Simulation summary

compound & symmetry & system & method & result \\
\hline
CdIn3AsSe4 & #160 & - & HSEsol & volume per atom 30.3 Å³ per atom \\
Cs4MgZn5Te8 & #5 & - & Meep, on r2SCAN with the gap of HSE06 & wire-grid polarizer extinction ratio at 248 nm 55.0 dB; transmittance of the wire-grid polariser at a wavelength of 248 nm 41 % \\
LiMn3Te4 & #215 & double counting: fixed, bands: r2scan, kelvin: 600, wavelength: 5000 & r2SCAN+DMFT at 600 K with no U on the anions and a fixed double counting, paramagnetic, from the conductivity under 0.5 eV & plasma energy from the DMFT conductivity integrated up to 0.5 eV 1.85 eV \\
Sr3Ca2Pt4Zn2P6 & P-3m1 & - & r²SCAN & incompressibility 91 GPa \\